Computed values

(213) Nb19Ge5 surface (Pmmm); r2SCAN meta-GGA; E_surf 2.13 J m-2